Computed values

## BiBeCl5 (space group C2/m)
r2SCAN+rVV10 results
volume: 26.4 Å³ per atom

## Sn2TeS6 (space group P-31m)
r2SCAN+rVV10 results
formation energy: -0.31 eV per atom

## Sr2TiRuO6 (space group P4/mbm)
r²SCAN results
remark: the magnetic order is undecided
magnetic moment: 0.20 μB per atom

## KCr2F6 (space group Cm)
PBE+U results
density: 3.18 g/cm³

## (1 1 1) ZrNbRe2 surface (space group Fm-3m)
r²SCAN results
surface energy: 3.09 J/m²

## GdPtAl2 (space group Cmcm)
r²SCAN results
remark: the magnetic order is undecided
magnetic moment: 0.00 μB per atom

## Pb2TiReO6 (space group C2/m)
r2SCAN+U results
magnetic moment: 0.00 μB per atom

## BiPd2O4 (space group I41/a)
r2SCAN+rVV10 results
volume: 12.3 Å³ per atom

## Na2DyInSe4 (space group R-3m)
HSE results
remark: 4f levels left out
computed band gap: 2.15 eV

## LuMgGa (space group P-62m)
r²SCAN results
magnetic moment: 0.00 μB per atom

## SrFeO(BO3) (space group P-6)
r²SCAN results
volume: 12.0 Å³ per atom

## CuTiCl6 (space group P2)
r2SCAN+U+rVV10 results
volume: 26.0 Å³ per atom

## LaTcN3 (space group C2/c)
r²SCAN results
computed band gap: 0.00 eV

## Ruddlesden–Popper Sr3Ti2O7 (space group I4/mmm)
r²SCAN results
density: 5.04 g/cm³
energy above competing phases: -2 meV/atom
cohesive energy: 6.28 eV/atom

## EuAg2SnSe4 (space group I222)
r2SCAN+rVV10 results
computed least direct gap: 0.06 eV

## lithium magnesium nitride (LiMgN) (space group P42/mmc)
r²SCAN results
density: 2.46 g/cm³
energy above competing phases: 12 meV/atom
cohesive energy: 3.46 eV/atom
lab value: LiMgN (antifluorite type): density = 2.41 g/cm³